Computed values

With rev-vdW-DF2, we obtain for SiH2F* → SiHF* + H* on the Si-terminated NiSi2(111) surface (remark: not checked against measurements) a ΔE_rxn (species adsorbed separately) of 0.05 eV.
Calculations on Al(acac)(CH3)2 adsorbed on Ru(10-11) (acac: acetylacetonate) with rev-vdW-DF2 (remark: this method missed its lab check on binding energies) yield a ΔG_ads (harmonic approximation, 200 °C, 10 Pa) of -1.45 eV, a ΔG_ads (harmonic approximation, 300 °C, 10 Pa) of -1.10 eV and a ΔG_ads (harmonic approximation, 400 °C, 10 Pa) of -0.76 eV.
With LAK + Boltzmann transport with a constant mean free path, we obtain for La3Ir2 in R-3 (r2SCAN-optimized geometry) (remark: the same calculation in r2SCAN missed its lab check; the structure isn't fully relaxed) an apparent Hall density at T = 295 K based on the magnitude of the average R_H of 1.40 ×10²² cm⁻³ and a Hall mobility per nm of mean free path at 295 K of 1.51 cm² V⁻¹ s⁻¹.
With DFT (r2SCAN), we obtain for a Zn atom (neighbours O at 1.91, 1.94, 2.09, 2.17 and 2.29 Å; nearest metal Ga at 2.95 Å; 4.87 Å from the defect) at an O vacancy holding one H (charge 0; as H on metal; the missing O was bonded to 1 In, 1 Ga and 2 Zn; nearest metals Ga at 1.8 Å, Zn at 2.1 Å, In at 2.4 Å, Zn at 2.5 Å and Ga at 3.5 Å) in InGaZnO4 (amorphous, quench rate = 3 K/ps) (remark: a learned potential made the glass; it may ionize in a larger cell; this form is never the stable one in HSE06) a s contribution to the local spin moment in the PAW sphere of 0.005 electrons, a l = 1 projected spin population in the atom's PAW augmentation sphere of 0.003 electrons and a d-orbital spin population in the atom's PAW sphere of 0.001 electrons.
With scalar-relativistic PBE0, we obtain for the phosphorus–chromium neutral-atom pair in isolation (lowest-energy spin-unrestricted solution found) (remark: unlike r2SCAN's) a N_α − N_β at R = 0.7 Å of 3 and a N_α − N_β at R = 1 Å of 5.
Calculations on scandium- and tantalum-codoped Hf0.5Zr0.5O2, space group Pbcn (No. 60), cation-site fractions 12.5% Sc and 12.5% Ta (fully relaxed, single Hf12Zr12Sc4Ta4O64 SQS) with DFT (PBEsol) (remark: not checked against measurements) yield a total energy difference with respect to the polar Pca2_1 polymorph of 52.1 meV per formula unit.
Calculations on diffusion of cobalt-site gallium via cobalt vacancies in fluorite-type cobalt disilicide in Fm-3m (path: the lowest for long-range travel) with DFT (r2SCAN) (remark: not checked against measurements) yield a migration barrier of 3.30 eV, a pressure derivative of the migration barrier, dE_m/dP of 8.0 Å³, a strain derivative of the migration barrier for biaxial strain in the (001) plane (tensile positive), minimum over orientations of -149 meV/%, a highest slope of migration energy vs. tensile biaxial strain in the (001) plane among hop orientations of -29 meV/%, a smallest signed change in migration barrier per unit tensile strain over all orientations, uniaxial stress along [100] of -55 meV/% and a highest change in migration barrier per unit tensile strain over all orientations, uniaxial stress along [100] of 19 meV/%.
Calculations on gaseous W(CO)(PH3)⁺ (sextet, cation of: carbonyl(phosphine)tungsten) with r²SCAN-D4//ωB97X-D3(BJ) (remark: the doublet is spin-contaminated, so the true gap may differ much) yield a ΔE_el(S = 5/2 → S = 1/2) of 0.54 eV.